Co4Fe in I4/mmm | EAM (force field) | lowest optical phonon at the zone centre (negative if imaginary) 120.1 cm⁻¹
Ca4OF6 in P42/nmc | SevenNet-0 (machine-learned potential) | elastic constant C44 34.61 GPa | highest zone-centre vibration of the computed cell 433.7 cm⁻¹ | Poisson's ratio (Hill average) 0.293 | longitudinal speed of sound in a polycrystal 6.451 km/s | transverse speed of sound in a polycrystal 3.490 km/s | elastic Debye temperature 470.9 K
Ti5C2N3(100) in C2/m, 8.7 Å thick | DFT-PBEsol | density of states within about 0.2 eV of the Fermi level 0.493 states/eV per atom
HfMgAs2 in I-42d | AM05 (remark: doubtful: it includes the strain energy of another functional's geometry) | energy of formation -0.42 eV per atom